Simulation summary

HfSnS4 (I-4) was studied in LDA (remark: doubtful: it relaxed to a cell whose proportions differ from the given one's by over 8%), where its formation energy equals -0.80 eV per atom.

tetragonal ZnYCdCa (#99) was studied in PBEsol, where its formation energy equals -0.33 eV per atom.

monoclinic InCuMg2Se4 (#8) was studied in r2SCAN, where its formation energy equals -0.98 eV per atom.

Within r2SCAN+SOC, orthorhombic ordered W0.75Mo0.25C (#38) is found to have a formation energy of -0.21 eV per atom.

Within PET-OMAD-S+D3(BJ) (machine-learned potential), orthorhombic Al2Ga3InN6 (#25) is found to have a formation energy of -0.84 eV per atom.

trigonal Sr2H3Br (#164) was studied in r2SCAN+D3(BJ), where its formation energy equals -1.22 eV per atom.

Within SevenNet-0+D3(BJ) (machine-learned potential), In2AlGaO6 (Cm) is found to have a formation energy of -2.02 eV per atom.

Within PBEsol, monoclinic Li3SbSe3S (#8) is found to have a formation energy of -0.76 eV per atom.

Within LDA, cubic ZnPbNa2F6 (#225) is found to have a formation energy of -2.44 eV per atom.

Within r2SCAN, Ga4P3As (P3m1) is found to have a formation energy of -0.49 eV per atom.

orthorhombic ZnPtSr2 (#38) was studied in r2SCAN, where its formation energy equals -0.64 eV per atom.

Within optPBE-vdW, tetragonal Sn3V4Zr4Ge (#107) is found to have a formation energy of -0.35 eV per atom.

Within OFR2, hexagonal Al2NiAgTi2 (#187) is found to have a formation energy of -0.31 eV per atom.

Within HSE06, monoclinic ThLi2K2O4 (#12) is found to have a formation energy of -2.35 eV per atom.

tetragonal TaK2RbSe4 (#121) was studied in LDA (remark: doubtful: it includes the strain energy of another functional's geometry), where its formation energy equals -1.02 eV per atom.

trigonal SnTiSe4 (#164) was studied in HSE06+D3(BJ), where its formation energy equals -0.83 eV per atom.

Within PET-OMAD-S (machine-learned potential), BaLaAg2Zn2 (P-3m1) is found to have a formation energy of -0.25 eV per atom.

trigonal Hg5Cd3S6Se2 (#156) was studied in HSE06 (remark: doubtful: it includes the strain energy of another functional's geometry), where its formation energy equals -0.42 eV per atom.

hexagonal Al6Zn2Ru (#189) was studied in HSE06, where its formation energy equals -0.23 eV per atom.

Within r2SCAN+D3(BJ)-ATM+SOC, orthorhombic TlAgSSe (#24) (remark: doubtful: it includes the strain energy of another functional's geometry) is found to have a formation energy of -0.24 eV per atom.

Within WC, tetragonal Ag3BaGe (#107) is found to have a formation energy of -0.27 eV per atom.

tetragonal AgAuPdCa (#119) was studied in PET-MAD-S 1.6 (machine-learned potential), where its formation energy equals -0.48 eV per atom.

RbAlPH (P63mc) was studied in WC, where its formation energy equals -0.48 eV per atom.

VRh (Cmcm) was studied in r2SCAN+SOC, where its formation energy equals -0.44 eV per atom.